Simulation summary

compound	space group	system	method	net moment [μB/atom]
Ni8Sn	I4/mmm	+3% biaxial strain in the (001) plane	r2SCAN meta-GGA	0.5